First-principles data

cubic BAs, iron-for-boron substitution, total spin moment of 5 μB in the 0 charge state and 4 μB in the -1 charge state; DD-r2SCAN (remark: the spin is unsure; such values missed their lab check); FWHM at 0 K of the luminescence from electron capture by a centre of charge 0 0.09 eV; FWHM at 0 K of the luminescence from hole capture by a centre of charge -1 0.10 eV
initially bare NbN(100) with 5.2 N per 100 Å² replaced by O, removal of one surface atom as NO(g), in-plane supercell area: 0.78 nm2; r2SCAN+rVV10 (remark: not checked against measurements; an upper bound; the slab may be too thin); E_removal (easiest site found, any ligands from the surface) 8.62 eV
MoClF3 + HF → MoF4 + HCl protolysis transition state in the gas phase, reaction in the triplet state; ωB97X-D3(BJ); r_H–Cl (forming bond) 1.70 angstrom; Mayer bond order between the bond-forming H and Cl atoms 0.35
F-43m AlAs with [Si_Al] = 1.4×10²¹ cm⁻³ (6.25% of Al sites), neutral dopants on a regular lattice, r2SCAN cell of the dopant-free crystal; DFT-r2SCAN (remark: not checked against measurements); Δ(E_F − E_CBM) on switching on spin-orbit coupling for the pristine host in the rigid-band approximation (RBA) at the same n-type carrier density 0.000 eV
bixbyite In2O3, zirconium-for-indium substitution adjacent to an indium-site vacancy, charge -1, spin 1/2, on the In site with 6 O at a mean 2.18 Å and the In site with 6 O at a mean 2.19 Å, about C1 symmetry, nucleus: In with 6 O at 2.06 to 2.30 Å, 2.3 Å from the atom with the most spin; DD-PBE0 on HSE06 geometries (remark: this charge is never the stable one; the isotropic part lacks core polarization); ¹¹⁵In isotropic hyperfine constant -142 MHz; axial hyperfine parameter b for indium-115 (with A∥ = a + 2b) -1.93 MHz
glassy LaAlO3, reaction Al-O + NH3 → Al-NH2 + H-O of one molecule with one Al-O bond, one site chosen for a low-lying TS, bond length 1.78 Å, attacked Al neighbors: 4 O, leaving O neighbors: 2 Al + 2 La, angles to the bond: 99°, 109°, 136°; r2SCAN on r2SCAN+rVV10 geometries (remark: the same calculation in r2SCAN+rVV10 missed its lab check on reaction energies; a learned potential made the glass; other bonds change too; the search is unsure in glasses with a metal; includes a lasting rearrangement of the glass); Δ_rE relative to the infinitely separated molecule and glass, negative if exoergic 0.59 eV
hydroxylated α-Al2O3(0001) slab bearing 15.3 bridging OH per square nanometer of surface, band of the O-H stretch of weakly hydrogen-bonded OH bonded to two Al (the lower in wavenumber of 2 such; one mode per cell) at the reacting site before the step O-SiMe3* + Al2Me6 → O-Al2Me5* + SiMe4 (earlier: SiMe3(NMe2) binds at O-H and loses NMe2 as HNMe2), slab model with a cell area of 1.4 nm²; rev-vdW-DF2 (remark: not checked against measurements); per-cell infrared absorption intensity for light polarized normal to the surface 3.9 km/mol
monoclinic ZrO2 in P21/c, Nb on Zr's site next to Sr on Zr's site, charge 0, spin 1/2, about C1 symmetry; DFT-HSE06 (remark: this charge is never the stable one); summed spin population Σρ(Nb) 0.00 electrons; summed spin population Σρ(O) 1.02 electrons; summed spin population Σρ(Sr) 0.02 electrons; summed spin population Σρ(Zr) -0.03 electrons
h-BN in P63/mmc, B on N's site next to B on N's site, at the measured lattice, charge -1, spin 1/2, about Cs symmetry, nucleus: N with 3 B at 1.38 to 1.43 Å, 2.53 Å from the atom with the most spin; DD-PBE0 on HSE06 geometries; ¹⁴N Fermi contact hyperfine constant -1.40 MHz; axial part b of the ¹⁴N hyperfine interaction (A∥ = a_iso + 2b) -0.35 MHz; ¹⁴N quadrupole coupling constant e²qQ/h 0.94 MHz; Voronoi spin population of the atom -0.003 electrons
aqueous cleavage of the Si-O bond of Si(OSiH3)3-OH (a cluster model of SiO2) by OH⁻ with N(CH3)4⁺, with 3 extra water molecules treated explicitly, 1 mol L⁻¹ preassembled etchant, via an associative pathway; B3LYP-D4/C-PCM (remark: this method missed its lab check); Gibbs free energy increase at 25 °C between the two points that define the ωB97M-V barrier 83.3 kJ mol⁻¹
ZrB2 in P6/mmm, titanium interstitial; RPBE on r2SCAN geometries (remark: not checked against measurements; may not be converged with the cell's size); heat of solution of Ti from bulk titanium 10.85 eV
Mo in Im-3m, ordered alloy with As substituting for 1 of 16 Mo atoms, neutral Mo15As supercell, space group Pm-3m, uniaxial tension along [100], transverse stresses relaxed; DFT-r2SCAN; elastic strain energy per atom under a tensile strain of 1% 1.5 meV/atom; elastic strain energy per atom under a tensile strain of 2.5% 9.3 meV/atom; elastic strain energy per atom under a tensile strain of 5% 35.0 meV/atom; elastic strain energy per atom under a tensile strain of 7.5% 73.6 meV/atom; elastic strain energy per atom under a tensile strain of 10% 121.8 meV/atom; elastic strain energy per atom under a tensile strain of 12.5% 176.2 meV/atom
bare copper (111) substrate, band of the rock of CH3 bonded to N (the highest in wavenumber of 3 such; one mode per cell) at the reacting site after the step SiMe3(NMe2) → SiMe3* + NMe2*, slab model with a cell area of 0.9 nm²; r2SCAN+rVV10 (remark: such values missed their lab check in r2SCAN+rVV10; the product may have lower forms); harmonic wavenumber 1212 1/cm; ω_harm (D in place of H) 1056 1/cm
InGaZnO4 in P2/m, nitrogen-for-oxygen substitution adjacent to a nitrogen-for-oxygen substitution, Ga and Zn ordered in rows, charge +2, spin 1, on the O site with 2 Ga and 2 Zn at a mean 1.99 Å and the O site with 3 In and 1 Zn at a mean 2.12 Å, roughly C1 symmetry; DFT-HSE06 (remark: the ground state is unsure); summed spin population Σρ(Ga) 0.06 electrons; summed spin population Σρ(In) 0.04 electrons; summed spin population Σρ(N) 1.65 electrons; summed spin population Σρ(O) 0.15 electrons; summed spin population Σρ(Zn) 0.09 electrons
SiO2/Si3N4 interface, N atom (bonded to 1 H at 1.01 Å and 2 Si at 1.70 Å; 3.1 Å from the defect's centre; 4.2 Å into the amorphous Si3N4 from the interface) at a Si dangling bond (backed by three N) with added Br (charge 0; 2.6 Å into the amorphous Si3N4 from the interface) in a stack; r2SCAN ΔSCF on HSE06 geometries (remark: atoms' shifts narrowly missed their lab check; one small model of the interface); N 1s core-level shift relative to the same atom in the defect-free structure -0.41 eV
gaseous AlMe(NEt2), name: (diethylamido)(methyl)aluminium; binary-encounter-Bethe (BEB) theory on G0W0 levels//ωB97X-D3(BJ) (remark: not checked against measurements); Maxwellian electron-impact ionization rate coefficient at T_e = 2 eV 1e-15 m³/s; Maxwellian electron-impact ionization rate coefficient at T_e = 3 eV 6.2e-15 m³/s; Maxwellian electron-impact ionization rate coefficient at T_e = 5 eV 3.4e-14 m³/s; Maxwellian electron-impact ionization rate coefficient at T_e = 10 eV 1.6e-13 m³/s
antipolar orthorhombic (Pbca) ZrO2 with In on 6.25% of the cation sites and compensating vacancies on 1.56% of the O sites, clamped to the polar phase's (001) plane at +2% biaxial strain, in its own lowest orientation, one quasi-random Zr30In2O63 cell; DFT (LDA) (remark: not checked against measurements); shortest lattice parameter of the pseudocubic cell 4.913 angstrom; b_pc (a_pc ≤ b_pc ≤ c_pc) 5.125 angstrom; longest pseudocubic lattice constant 5.316 angstrom
bare Pd(111), O atom (bonded to H and C, and to Pd of the surface) of intact adsorbed EtOH, coverage 0.95 per nm²; RPBE ΔSCF on r2SCAN+rVV10 geometries (remark: not checked against measurements); core-level O 1s binding-energy shift (relative to O bonded to H and C in gaseous EtOH, after adding the adsorbate-free surface's work function) -1.33 eV
HfB2 in P6/mmm, V on Hf's site; RPBE on r2SCAN geometries (remark: not checked against measurements; may not be converged with the cell's size); V impurity formation energy, referenced to bulk V and bulk Hf 1.56 eV
rutile TiO2 in P42/mnm, vacancy of Ti, net spin 1 μB at charge -3 and 0 μB at charge -4; DFT-r2SCAN (remark: one charge is never the lowest (negative U); one charge would lose its carrier to a band; depends on the cell's size; from an extrapolated curve; such values missed their lab check); E_rel (q = -3, from the q = -4 geometry) 0.89 eV; electron–phonon coupling strength (Huang–Rhys factor) in charge state -3, from the geometry of charge state -4 25
a-InZnO (In:Zn = 1:2), O atom (neighbours Zn at 1.97 Å (which has 4 O), Zn at 1.99 Å (4 O), Zn at 2.09 Å (4 O), In at 2.16 Å (5 O)), quenched, defect-free, sample ID 4, 1 eV broadening applied, energy calibrant: measured ZnO peak; r2SCAN with a full core hole (remark: such values missed their lab check; a learned potential made the glass); oxygen K-edge photoabsorption onset (defined by σ reaching 0.25 Mb) 531.59 eV; centre of gravity of the oxygen K-edge X-ray absorption spectrum over 528–548 eV 538.39 eV; position of the 1st of 2 absorption peaks at the O K edge 535.1 eV; energy of the 2nd of 2 peaks in the O K-edge XANES 537.8 eV
Hf0.5Zr0.5O2:(Zn,W) in the polar Pca2₁ phase, on 6.25% and 6.25% of cation sites respectively, 0 GPa, Hf14Zr14Zn2W2O64 quasirandom supercell, single configuration, single domain, 1-axis on the long axis, 3-axis on the polarization vector as defined from cubic fluorite; DFT-r2SCAN (remark: not checked against measurements); d33 -1.8 pm/V; d31 -7.9 pm/V; d32 -1.9 pm/V; d15 -5.6 pm/V; d24 8.1 pm/V; film piezoelectric modulus d33,f under substrate clamping, along c -4.22 pm/V
amorphous InGaZnO_x (In/Ga/Zn molar ratio 4/1/1), O atom (of a hydroxyl; neighbours In at 2.28 Å (which has 6 O), In at 2.41 Å (6 O), In at 2.48 Å (6 O); H at 0.965 Å; 0.97 Å from the defect) at interstitial H (charge +1; as a hydroxyl; nearest metals In at 2.7 Å, Zn at 2.7 Å, Zn at 2.8 Å, In at 2.8 Å and In at 2.9 Å), 1 eV broadening, energies calibrated against the measured ZnO peak; LAK with a full core hole on r2SCAN geometries (remark: such values missed their lab check; a learned potential made the glass); oxygen K-edge photoabsorption onset (defined by σ reaching 0.25 Mb) 532.49 eV; centre of gravity of the oxygen K-edge X-ray absorption spectrum over 528–548 eV 538.67 eV; position of the 1st of 2 absorption peaks at the O K edge 534.6 eV; energy of the 2nd of 2 peaks in the O K-edge XANES 536.0 eV
a-InZnO (In:Zn = 2:1), O atom (bonded to 4 In at 2.07 to 2.24 Å), pristine structure from quench run 4; DFT-r2SCAN (remark: such values missed their lab check; a learned potential made the glass); ¹⁷O NMR quadrupolar coupling parameter C_Q 1.99 MHz; η (EFG) 0.14